Computed values

At the r2SCAN meta-GGA level, the strontium palladium germanide Sr2Pd2Ge (Fdd2) shows a permittivity at 633 nm (ε1) of -4.7 and a permittivity at 633 nm (ε2) of 15.
According to r2SCAN meta-GGA, NbFe2Ru (F-43m) has a mean Bader basin volume (Nb) of 13.0 Å³, a mean Bader basin volume (Fe) of 12.3 Å³ and a mean Bader basin volume (Ru) of 17.8 Å³.
According to r2SCAN meta-GGA, TaFe2Ir (P4/mmm) has a resistivity times mean free path along worst axis of 9.90 ×10⁻¹⁶ Ω m².
According to r2SCAN+rVV10, Rb3FeS3 (Cmce) has a density of 3.25 g/cm³.
At the r2SCAN meta-GGA level, intermetallic SrAu2In5 (Immm) shows a states at Fermi level with spin-orbit coupling of 0.33 per eV per atom.
According to r2SCAN meta-GGA, Ag2CuIn (I-4m2) has a field gradient Vzz (Cu) of 1.20 ×10²¹ V/m², a field gradient's asymmetry (Cu) of 0.00, a quadrupole coupling size (Cu) of 6.40 MHz and a highest NQR line (Cu) of 3.20 MHz.
At the r2SCAN meta-GGA level, intermetallic La5Sn4 (C2/m) shows a states at the Fermi level per eV per atom of its element (La 5d) of 0.79, a states at the Fermi level per eV per atom of its element (La 4f) of 0.061, a states at the Fermi level per eV per atom of its element (Sn 5s) of 0.008 and a states at the Fermi level per eV per atom of its element (Sn 5p) of 0.15.
According to r2SCAN meta-GGA, Au4SiSb (P-1) has a computed band gap with spin-orbit coupling of 0.00 eV.